Computed values

reconstructed bare m-HfO₂ (001), with O swapped for 2 Cl at 0.9 nm⁻², recoil ejection of HfCl from the surface, kick along the outward normal to the group HfCl as a whole, which has 4 Hf-O bonds to the surface and whose Hf lies 1.77 Å below the highest atom, 1.06 nm² cell at 0 K | r2SCAN molecular dynamics (remark: not checked against measurements; may be off, as the trajectory didn't conserve energy well; it passes close to another atom; a weaker kick sends it skimming sideways, and might free it in the end; the threshold for a recoil of one of its atoms alone could be quite different) | threshold recoil energy (at which the Hf leaves as HfClO2): 20.1 eV